First-principles data

compound  symmetry  theory  result
CeZnAsN  R-3m  DFT (r2SCAN)  occupation n_4s per As atom 1.7; occupied As 4s band center relative to the valence band maximum -10.87 eV; occupation n_4p per As atom 4.4; occupied As 4p band center relative to the valence band maximum -2.62 eV; occupation n_2p per N atom 3.7; occupied N 2p band center relative to the valence band maximum -2.44 eV
Ca4NiAu  C2/c  DFT (r2SCAN)  occupation n_3d per Ni atom 9.2; occupied Ni 3d band centre relative to E_F -1.52 eV; occupation n_5d per Au atom 9.9; occupied Au 5d band centre relative to E_F -4.86 eV